Compound	Symmetry	Case	Functional	Remark	Result	experimental value
monoclinic PbGe2Cl6	C2/m	-	GGA-PBEsol	doubtful	hole mass (harmonic mean over directions) 3.981 m_e	-
Sc2TaNbN4O2	Pm	-	MACE-MPA-0 (machine-learned potential)	-	volume 12 Å³ per atom	-
chalcopyrite zinc germanium diarsenide	-	+0.8% axial strain in the [100] direction	HSE06 hybrid DFT	-	theoretical smallest direct gap 0.989 eV; energy relative to the unstrained cell 0.331 meV/atom; uniaxial stress, positive in tension 0.645 GPa	unstrained ZnGeAs2 (chalcopyrite, I-42d): band gap 1.16 eV
tetragonal MgY2Ni4Si3	P-4m2	ε_biax = +0.5% in the (110) plane	HSE12	-	density of states within about 0.2 eV of the Fermi level 0.323 states/eV per atom	-
orthorhombic strontium dioxide (SrO2)	Pnma	ε_biax = +1.5% in the (010) plane	r2SCAN meta-GGA	doubtful: the k-points may have missed a band edge, or a crossing of bands	electron effective mass 1.06 electron masses	-
tetragonal NdOI	P4/nmm	-	r²SCAN+D3(BJ)	doubtful: the cell isn't fully relaxed	magnetic moment 1.0 μB per atom	-
RuInO4	P21/c	+3% biaxial strain in the (001) plane, other dimensions held	GGA-PBEsol	-	magnetic moment 0.2 μB per atom	-
C16H8F6O6S2	P-1	-	HSE06+D3	-	longest distance from H to its first shell of neighbours 1.081 Å	-